First-principles data

r²SCAN run on GdY₂PtAu₂In₃ [Amm2] finished: volume = 22.6 Å^3/atom